DFT results

## Ca₂CuO₃ (No. 71), Zr_Cu, 20% Zr
optB86b-vdW results
DOS near E_F (about ±0.4 eV): 0.252 states/eV per atom

## Hf₂Zr₃N₅ (No. 139)
r2SCAN+SOC results
DOS near E_F (about ±0.4 eV): 0.308 states/eV per atom

## K2NiF4-type Ca₂SiO₄, Ru_Si, 1 in 5
r²SCAN results
cell spin magnetic moment: 2 μB

## CaScPt₂Ga₂ (No. 164), (11-20) surface plane, 8.7 Å film
GGA-PBEsol results
E_vac − E_F: 3.90 eV

## ZrCoPt2 (I4/mmm), (100) surface, 7.8 Å film
AM05 results
E_vac − E_F: 3.90 eV

## YPt₄GaAl₂ (No. 166), Al_Ga (q = 0), 32-atom cell, from the pure elements
HSE results
remark: doubtful: it includes the strain energy of another functional's geometry
formation enthalpy: -0.97 eV

## RhNiCu₂ (No. 119), Pt_Rh, 1 in 8
r²SCAN results
DOS near E_F (about ±0.4 eV): 0.805 states/eV per atom
spin polarization ratio near the Fermi energy: -47.24 %
cell spin magnetic moment: 11.2 μB
maximum local spin moment: 0.824 μB

## In₃BN₄ (No. 215), Si_B, 1 in 8
GGA-PBEsol results
substitution energy E_sub: -2.00 eV